Computed values

CH3F adsorbed on bare monoclinic ZrO2(-111), coverage 0.75 per nm², intact | r²SCAN+rVV10 (remark: not checked against measurements) | adsorption energy, defined as E(adsorbate/surface) − E(surface) − E(free adsorbate) -0.75 eV
C2H6 adsorbed on bare Ti(0001), coverage 0.84 per nm², intact | vdW-DF2 (remark: the same calculation in r2SCAN+rVV10 missed its lab check) | adsorption energy, defined as E(adsorbate/surface) − E(surface) − E(free adsorbate) -0.16 eV
MoBr4 on NH-precovered Mo(110) (10.7 NH/nm²), 1.12 nm² cell | r²SCAN+rVV10//rev-vdW-DF2 (remark: the same calculation in rev-vdW-DF2 missed its lab check on clean surfaces; an adsorbed state may be short-lived) | energy of adsorption (negative = exothermic) -3.14 eV
CO on (111)-oriented diamond with a single hydrogen atom bonded to every surface carbon, coverage 1.14 per nm², intact | HSE06-D3//r²SCAN+rVV10 (remark: not checked against measurements) | adsorption energy, defined as E(adsorbate/surface) − E(surface) − E(free adsorbate) -0.11 eV
EtOH adsorbed on GaN(0001), with H on three in four of the top Ga atoms, coverage 0.95 per nm², intact | HSE06-D3//r²SCAN+rVV10 (remark: not checked against measurements; the slab has an unscreened polarization field) | adsorption energy, defined as E(adsorbate/surface) − E(surface) − E(free adsorbate) -1.60 eV
Hacac adsorbed on Al/Cu-terminated θ-CuAl2(101), Hacac: acetylacetone (enol) | optB88-vdW//rev-vdW-DF2 (remark: the same calculation in rev-vdW-DF2 missed its lab check) | energy of adsorption (negative = exothermic) -1.42 eV | energy of formation from CH4(g), H2O(g) and H2(g) 3.81 eV
AlH3(N(CH3)3) adsorbed on Al/Co-terminated CoAl(110) precovered with 6.6 Cl per nm², 0.91 nm² cell | optB88-vdW//rev-vdW-DF2 (remark: the same calculation in rev-vdW-DF2 missed its lab check on clean surfaces; the layer rearranges into a higher form than its reference, and a lower one may exist) | energy of adsorption (negative = exothermic) -2.74 eV
NH3 adsorbed on Al-terminated NiAl(100) | RPBE//rev-vdW-DF2 (remark: the same calculation in rev-vdW-DF2 missed its lab check) | energy of adsorption (negative = exothermic) -0.91 eV
BCl3 adsorbed on GaAs(100)-(2×2), ending in As-S pairs, coverage 0.78 per nm², intact | RPBE-D3//r²SCAN+rVV10 (remark: not checked against measurements) | adsorption energy, defined as E(adsorbate/surface) − E(surface) − E(free adsorbate) -0.52 eV
Hf(NMe2)4 adsorbed on bare amorphous HfO2, coverage 0.84 per nm², intact | rev-vdW-DF2//r²SCAN+rVV10 (remark: not checked against measurements; one small patch, and a learned potential made the glass) | adsorption energy, defined as E(adsorbate/surface) − E(surface) − E(free adsorbate) -3.23 eV
BF3 adsorbate on a hydroxylated In2O3(111) surface (bixbyite structure) with a bridging OH coverage of 3.4 per nm², coverage 0.56 per nm², intact | RPBE-D3//r²SCAN+rVV10 (remark: not checked against measurements) | adsorption energy, defined as E(adsorbate/surface) − E(surface) − E(free adsorbate) -1.47 eV
HI on Rh(111) with 1.9 preadsorbed MeCp ligands per nm², 1.57 nm² cell | r²SCAN+rVV10//rev-vdW-DF2 (remark: the same calculation in rev-vdW-DF2 missed its lab check on clean surfaces; a bond is so stretched that an adsorbate may be little more than its pieces; includes a transfer of charge that depends on the cell, and is probably overstated; the slab's lower magnetic state isn't used) | energy of adsorption (negative = exothermic) -0.87 eV